crystal  system  functional  remark  result
Si(110):H, one H on each top Si atom, after substituting Cl for 7.2 H per nm²  simulation cell with a 1.25 nm² cross-section parallel to the surface  r2SCAN+rVV10  from a provisional projection  avg. ICOHP (Si–Si back bonds, intact), before modification, surface Si binding 1 added Cl -5.56 eV; post-modification mean ICOHP of surviving Si-Si back bonds at surface Si bonded to 1 added Cl -5.57 eV
α-cristobalite SiO2(101) with 4.9 single silanols per nm²  band of the antisymmetric C-H stretch of CH3 bonded to N (the higher in wavenumber of 2 such; 2 modes per cell) at the reacting site after the step O-H* + SiMe2(NMe2)2 → O-SiMe2(NMe2)* + HNMe2, 1.6 nm² cell  r2SCAN+rVV10  such values missed their lab check in r2SCAN+rVV10; the product may have lower forms  harmonic vibrational frequency (intensity-weighted average) 3111 1/cm; anharmonicity-corrected wavenumber (Morse model) 2985 1/cm; ω_harm (D in place of H) 2305 1/cm